Calculated properties

compound, symmetry, system, functional, result
Cs2HgH2Br6, #12, -, r²SCAN+rVV10 shifted to the HSE06 gap, principal refractive index at 589 nm (53° from a) 1.79; refractive index nb at 589 nm 1.96; refractive index at 589 nm at 15° to the c axis 1.97
CaBi2SnO6, #146, -, DFT (r2SCAN), stiffness coefficient c15 -15.7 GPa
Li3ErSb2, P-3m1, -, DFT (r2SCAN), mean Bader charge on lithium atoms 0.86 e; mean Bader charge on erbium atoms 1.68 e; mean Bader charge on antimony atoms -2.13 e
Pd4Cu3Sb, #51, -, DFT (r2SCAN), ε′(633 nm) -7.4; ε″(633 nm) 17
PtSc6Se3S2, #12, -, DFT (r2SCAN), mean Bader charge on platinum atoms -2.22 e; mean Bader charge on scandium atoms 1.64 e; mean Bader charge on selenium atoms -1.45 e; mean Bader charge on sulfur atoms -1.63 e
ordered Sr0.25Ca0.75Cu, #156, -, r²SCAN+rVV10, atomic volume 27 Å^3/atom
Mg14InBi, P-6m2, -, DFT (r2SCAN), occupation n_5s per In atom 1.7; occupied In 5s band center relative to the Fermi level -5.67 eV; occupation n_5p per In atom 3.7; occupied In 5p band center relative to the Fermi level -2.76 eV; occupation n_6s per Bi atom 1.9; occupied Bi 6s band center relative to the Fermi level -11.52 eV
NbMoIr2, #123, Mössbauer hyperfine parameters of 193Ir, DFT (r2SCAN), iridium isomer shift referenced to metallic iridium 1.05 mm/s